First-principles data

B3GaSb4 [P3m1, trigonal] | DFT-LDA | average volume per atom: 19.8 Å³ per atom
Mg2HgZnTe4 [Pmm2], -0.8% biaxial strain in the (100) plane | HSE | calculated smallest direct gap: 1.864 eV
Ba2HfPdO6 [Fm-3m] | optB88-vdW | average volume per atom: 13.9 Å³ per atom
Hf4InN2Pt [P-6m2, hexagonal] | HSEsol | average volume per atom: 15.6 Å³ per atom
PbCdBr2I2 [C2/m] | MACE-MPA-0+D3(BJ) (machine-learned potential) | enthalpy of formation: -1.04 eV per atom
CsH4K3O4 [P1, triclinic] | RPA@r²SCAN (remark: doubtful: it includes the strain energy of another functional's geometry) | mixing enthalpy with respect to Cmc21 CsHO and Cmc21 KHO: 24.97 meV atom⁻¹
GeSi7 [I-42m, tetragonal] | MS2 | average volume per atom: 20.3 Å³ per atom
AgBeNaSe4Si [I-4, tetragonal], ε_[110] = -1.6%, uniaxial | PBEsol+D3 | calculated band-gap energy: 1.46 eV
MnRhSnTi [F-43m, cubic] | DFT-LDA (remark: without LO-TO splitting) | ω_max(Γ): 245 1/cm
Br6K2PTl [R-3, rhombohedral] | MACE-MPA-0 (machine-learned potential) | average volume per atom: 37.1 Å³ per atom
Al2C2La5Ti [I4/mmm, tetragonal] | PET-MAD-S 1.6 (machine-learned potential) | enthalpy of formation: -0.28 eV per atom
GeH2 [P43212] | DFT-LDA | calculated smallest direct gap: 1.177 eV
Al3Co3Li3Nb2V [Imm2, orthorhombic] | optPBE-vdW | bulk elastic modulus: 139 GPa
Au2Nb3 [I4/mmm, tetragonal], ε_biax = -2.4% in the (001) plane | r²SCAN | strain along the (001) plane normal: 2.687 %
Ba2CuGa2Zn [P-6m2, hexagonal] | r²SCAN (remark: doubtful) | phonon contribution to the c-axis resistivity at 300 K: 245.8 μΩ·cm
As2CuO4 [P4/ncc, tetragonal] | mBEEF (remark: not the ground state; doubtful: it includes the strain energy of another functional's geometry) | enthalpy of formation: -1.16 eV per atom